Computed values

Q: What does DFT (PBEsol) give for monoclinic Ag<sub>5</sub>CuSn<sub>2</sub> in No. 6 (uniaxial strain ∥ [001]: -0.5%)?
A: The cell parameter a is 5.058 Å, the length of lattice vector b is 4.712 Å, the unit-cell parameter c is 5.860 Å, the crystal density is 9.992 g/cc, the nearest-neighbor distance averaged over all atoms is 2.848 Å and the shortest Ag–X distance (X in the first shell) is 2.812 Å.

Task: estimate the DFT (PBEsol) result for Al2SeS in P-6m2 (-1.6% biaxial strain in the (0001) plane).
Answer: calculated band-gap energy 1.27 eV